Calculated properties

Crystal  Method  Most stable charge state for E_F at midgap [e]  Only thermodynamically stable charge state [e]
2% biaxially tensile-strained free-standing ML 2H-WSe2 containing one Mo_W defect  dielectric-dependent range-separated hybrid r2SCAN  0.00  0.00